With HISS, we obtain for InBa3N3 (P63/m, No. 176) a calculated smallest direct gap of 1.530 eV.
Calculations on SiPtO4 (P2/m) with PBEsol yield a ΔHf of -1.6 eV/atom.
With r2SCAN, we obtain for TiNa2Cs2Te4 (C222, No. 21) a ρ of 3.709 g cm⁻³, an average distance from each atom to its closest neighbor of 3.021 Å, a lattice parameter a of 7.251 Å, a cell length b of 15.04 Å, a unit cell dimension c of 7.145 Å and an average distance from the Na site to its 4 nearest neighbors of 3.033 Å.
Calculations on NiFe2W (P4/mmm, No. 123) (at a pressure of 5 GPa) with r2SCAN yield a ΔV/V of -2.057 %.
With r2SCAN, we obtain for AgPt2Y2 (Immm, No. 71) (in the Y2Pt2Cu lattice) an electrical resistivity at 300 K of 27 μΩ·cm.
Calculations on CdGaSbTe (R3m) (+1.5% biaxial strain in the (0001) plane) with mBJ yield a calculated bandgap of 0.5 eV.
Calculations on Ti3Zr3Ge2As (P-62m, No. 189) with r2SCAN yield a lattice parameter a of 7.041 Å, a unit cell dimension c of 3.762 Å, a ρ of 6.553 g cm⁻³, an average distance from each atom to its closest neighbor of 2.690 Å, a minimum distance from Ge to its nearest neighbors of 2.699 Å and a distance from Ge to its farthest first-shell neighbor of 2.849 Å.
With HSE06+D3, we obtain for BSeCl (Amm2, No. 38) (under uniaxial strain of +1% in the [010] direction) a lattice parameter a of 3.202 Å, a cell length b of 7.641 Å, a unit cell dimension c of 6.504 Å, a ρ of 2.613 g cm⁻³, an average distance from each atom to its closest neighbor of 1.799 Å and a minimum distance from Se to its nearest neighbors of 1.961 Å.